First-principles data

| Crystal | Space group | System | Method | Remark | Result |
|---|---|---|---|---|---|
| MnCo2Zn | Fm-3m | - | r²SCAN | - | cell volume per atom 11.7 A^3/atom |
| distrontium nitride (Sr2N) | R-3m | - | r²SCAN | - | magnetization M 0.00 μB per atom |
| KErTe2 | R-3m | - | r²SCAN+rVV10 | 4f levels left out | calculated lowest direct bandgap 2.66 eV |
| MgPtF6 | R-3 | - | HSE | - | cell volume per atom 13.0 A^3/atom |
| Cr3NiAs4 | Pmma | - | GGA-PBE | - | ρ_calc 6.80 g/cc; energy relative to competing phases 41 meV atom⁻¹; E_coh per atom 3.81 eV/atom; DOS at the Fermi level 0.47 per eV per atom |
| Li3Sr4Ag | Im-3m | - | GGA-PBE | - | ρ_calc 2.83 g/cc; energy relative to competing phases 49 meV atom⁻¹; E_coh per atom 1.76 eV/atom; DOS at the Fermi level 1.09 per eV per atom |
| Mn2Co4BeZn | P4/mmm | - | r²SCAN | - | calculated band gap 0.00 eV |
| TeO3 | R-3c | start: r²SCAN | G₀W₀@r²SCAN | - | min. Eg^dir (G0W0, r2SCAN start) 3.39 eV; ΔEg (direct minus fundamental, G0W0 from r²SCAN) 0.02 eV |